Simulation summary

IrPdZnIn intermetallic in Pmmm, no. 47 was studied in r2SCAN, where its elastic constant C44 equals 80.4 GPa, its elastic constant C55 equals 95.4 GPa and its elastic constant C66 equals 89.1 GPa. Within r2SCAN, ScZr8 in P6/mmm is found to have an elastic constant C11 of 176 GPa, an elastic constant C12 of 59.6 GPa, an elastic constant C13 of 39.1 GPa, an elastic constant C33 of 211 GPa and an elastic constant C44 of 44.2 GPa.